compound	space group	case	functional	result	experiment
rhombohedral PbPd5	R32, #155	-	DFT (PBEsol)	length of lattice vector a 4.849 angstrom; unit-cell edge length c 13.94 angstrom; ρ 12.97 g/cm³; mean nearest-neighbour (NN) spacing 2.783 angstrom	-
cubic TaTlRa2O6	Fm-3m, #225	-	r2SCAN meta-GGA	length of lattice vector a 8.517 angstrom; ρ 10.04 g/cm³; mean nearest-neighbour (NN) spacing 2.224 angstrom	-
spinel Ga2ZnO4	Fd-3m, #227	at 3 GPa	r2SCAN meta-GGA	length of lattice vector a 8.307 angstrom; ρ 6.229 g/cm³; mean nearest-neighbour (NN) spacing 1.969 angstrom; smallest first-neighbour distance of gallium 1.987 angstrom; longest Ga–neighbour distance in the first coordination sphere 1.987 angstrom; change in cell volume -1.464 %	Ga2ZnO4 (spinel, Fd-3m) at ambient pressure: a = 8.331 Å (single crystal), density 6.08 g/cm³ (X-ray density)
tetragonal Ru2CaGe2	I4/mmm, #139	-	r2SCAN meta-GGA	length of lattice vector a 4.259 angstrom; unit-cell edge length c 9.951 angstrom; ρ 7.130 g/cm³; mean nearest-neighbour (NN) spacing 2.594 angstrom	-